Simulation summary

RbInBr2 in P4/mmm
functional: r2SCAN+rVV10
valence-band separation E$_{v1}$ − E$_{v2}$: 2.35 eV

C$_{7}$H$_{11}$NO$_{8}$Sr in No. 2
functional: r2SCAN+rVV10
valence-band separation E$_{v1}$ − E$_{v2}$: 0.01 eV

ILaO$_{5}$ in No. 15
functional: r²SCAN
valence-band separation E$_{v1}$ − E$_{v2}$: 0.04 eV

Rb2CdZn2Se4 in C2/m
functional: r2SCAN+rVV10
valence-band separation E$_{v1}$ − E$_{v2}$: 0.47 eV

K$_{6}$O$_{6}$Te in No. 148
functional: r²SCAN
valence-band separation E$_{v1}$ − E$_{v2}$: 0.00 eV

Mo$_{4}$Nd$_{2}$O$_{15}$ in No. 2
functional: r²SCAN
valence-band separation E$_{v1}$ − E$_{v2}$: 0.00 eV

Bi$_{4}$S$_{9}$Y$_{2}$ in No. 165
functional: r2SCAN+rVV10
valence-band separation E$_{v1}$ − E$_{v2}$: 0.26 eV

I$_{10}$La$_{6}$Os in No. 2
functional: r2SCAN+rVV10
valence-band separation E$_{v1}$ − E$_{v2}$: 0.06 eV

C$_{17}$H$_{10}$BrNO$_{3}$ in No. 2
functional: r2SCAN+rVV10
valence-band separation E$_{v1}$ − E$_{v2}$: 0.05 eV

Au$_{2}$O$_{8}$Sr$_{5}$ in No. 139
functional: r²SCAN
valence-band separation E$_{v1}$ − E$_{v2}$: 0.14 eV

K$_{2}$S$_{3}$ in No. 36
functional: r2SCAN+rVV10
valence-band separation E$_{v1}$ − E$_{v2}$: 0.14 eV

C$_{4}$H$_{7}$NO$_{4}$ in No. 15
functional: r2SCAN+rVV10
valence-band separation E$_{v1}$ − E$_{v2}$: 0.04 eV

KBe2PH2 in Cmcm
functional: r²SCAN
valence-band separation E$_{v1}$ − E$_{v2}$: 0.31 eV

AlBa$_{2}$BiS$_{5}$ in No. 36
functional: r2SCAN+rVV10
valence-band separation E$_{v1}$ − E$_{v2}$: 0.00 eV

B$_{6}$O in No. 63
functional: r²SCAN
valence-band separation E$_{v1}$ − E$_{v2}$: 0.00 eV

Cs$_{2}$O$_{4}$SrTh in No. 10
functional: r²SCAN
valence-band separation E$_{v1}$ − E$_{v2}$: 0.29 eV

O$_{4}$PbRbV in No. 11
functional: r²SCAN
valence-band separation E$_{v1}$ − E$_{v2}$: 0.00 eV

Ba$_{6}$S$_{8}$Zr in No. 225
functional: r2SCAN+rVV10
valence-band separation E$_{v1}$ − E$_{v2}$: 0.00 eV

tetragonal ErLiO$_{2}$
functional: r²SCAN
valence-band separation E$_{v1}$ − E$_{v2}$: 0.00 eV

Cl$_{2}$Cs$_{2}$F$_{2}$Hg in No. 139
functional: r2SCAN+rVV10
valence-band separation E$_{v1}$ − E$_{v2}$: 0.39 eV

C$_{13}$H$_{8}$Br$_{2}$O in No. 37
functional: r2SCAN+rVV10
valence-band separation E$_{v1}$ − E$_{v2}$: 0.00 eV

AsLaS$_{3}$ in No. 33
functional: r²SCAN
valence-band separation E$_{v1}$ − E$_{v2}$: 0.53 eV

Nb$_{2}$O$_{9}$Sr$_{4}$ in No. 1
functional: r²SCAN
valence-band separation E$_{v1}$ − E$_{v2}$: 0.14 eV

In$_{6}$O$_{9}$PtSi$_{2}$ in No. 225
functional: r²SCAN
valence-band separation E$_{v1}$ − E$_{v2}$: 0.00 eV

BiIn$_{4}$LiS$_{8}$ in No. 160
functional: r²SCAN
valence-band separation E$_{v1}$ − E$_{v2}$: 0.68 eV

CsMgPO4·6H2O in F-43m
functional: r²SCAN
valence-band separation E$_{v1}$ − E$_{v2}$: 0.00 eV

Cl$_{6}$CsLi$_{2}$Tl in No. 8
functional: r2SCAN+rVV10
valence-band separation E$_{v1}$ − E$_{v2}$: 0.06 eV

C3F4 in Pbcn
functional: r2SCAN+rVV10
valence-band separation E$_{v1}$ − E$_{v2}$: 0.00 eV

O$_{4}$SeSiSm$_{2}$ in No. 57
functional: r²SCAN
valence-band separation E$_{v1}$ − E$_{v2}$: 0.00 eV

K$_{3}$PaS$_{6}$Sn$_{2}$ in No. 12
functional: r2SCAN+rVV10
valence-band separation E$_{v1}$ − E$_{v2}$: 0.64 eV

AlInSe$_{4}$Zn in No. 82
functional: r2SCAN+rVV10
valence-band separation E$_{v1}$ − E$_{v2}$: 0.00 eV

AgCsI$_{2}$ in No. 140
functional: r2SCAN+rVV10
valence-band separation E$_{v1}$ − E$_{v2}$: 0.00 eV